Simulation summary

Within PBE+D3(BJ), monoclinic BiSbS₃ in C2/m is found to have an average volume per atom of 24.4 Å3/atom.